At the HSE06 ΔSCF on r2SCAN+rVV10 geometries level, a C atom (in C6H6N; bonded to 2 C and N) of reacted aniline (split into C7H9N (with CH3 from the slab, with no bond to the surface) and H (on O)) on α-cristobalite SiO₂(101) with a surface OCH₃ density of 4.9 nm⁻² (coverage 0.61 per nm²) (remark: its lab check passed, but had no case like this; other products may be lower) shows a C 1s core-level binding energy (CLBE, from the surface's pre-adsorption vacuum level, aligned to one measured peak) of 290.40 eV.